Task: estimate the harmonic transition-state theory on r2SCAN+rVV10//rev-vdW-DF2 result for HCHO* → HCO* + H* on Rh(111) precovered with 6.0 Cl/nm² (1.01 nm² cell) (remark: the same calculation in rev-vdW-DF2 missed its lab check on clean surfaces' barriers; any barrier to entering the layer is left out; the slab's lower magnetic state isn't used).
Answer: log10 of the reaction probability per collision from the gas (300 °C, if the layer doesn't block it) 0.0